DFT results

| Formula | Symmetry | Case | Theory | Remark | ΔE<sub>f</sub> [eV/atom] |
|---|---|---|---|---|---|
| ZrMoS<sub>4</sub> | P-6m2 | - | PET-OMat-S (machine-learned potential) | doubtful: it includes the strain energy of another functional's geometry | -1.0 |
| ZnHg<sub>2</sub>Te<sub>3</sub> | C2 | - | LDA | doubtful: it includes the strain energy of another functional's geometry | -0.1 |
| AlGa<sub>2</sub>In<sub>3</sub>Sb<sub>6</sub> | Cm | - | r2SCAN+D3(BJ) | - | -0.2 |
| TiNi<sub>4</sub>GeO<sub>8</sub> | F-43m | - | PBEsol | not the ground state | -1.4 |
| AuZrSiAs | P4/nmm | - | SevenNet-l3i5 (machine-learned potential) | - | -0.5 |
| GaAl<sub>3</sub>O<sub>6</sub> | R32 | R32-type order, 46% pairs of dissimilar atoms | PBEsol | doubtful: it includes the strain energy of another functional's geometry | -2.8 |
| Sc2Ge3Te6 | R3m | - | LDA | - | -0.6 |
| PbZnCdO<sub>4</sub> | Pmma | - | MACE-MPA-0+D3(BJ) (machine-learned potential) | - | -1.3 |
| Zn<sub>2</sub>CdMgS<sub>4</sub> | P3m1 | P3m1-type order, 30% pairs of dissimilar atoms | r²SCAN | - | -1.1 |
| lithium bismuthate (LiBiO<sub>3</sub>) | R-3 | - | PBE+D3 | - | -1.2 |
| Ti<sub>4</sub>CaS<sub>8</sub> | R-3m | - | MACE-MPA-0 (machine-learned potential) | - | -1.5 |
| wurtzite-derived magnesium germanium nitride | - | - | PET-OMat-S (machine-learned potential) | - | -0.6 |
| SnNbSr<sub>2</sub>O<sub>6</sub> | I4/m | - | PBEsol | - | -2.6 |
| Ba3C | P63/mcm | - | PBE+D3(BJ) | - | 0.3 |
| InAuMnZr | P4mm | - | PBEsol | doubtful: it includes the strain energy of another functional's geometry | -0.1 |
| GeBi2S2Te2 | Imm2 | - | PBEsol | - | -0.1 |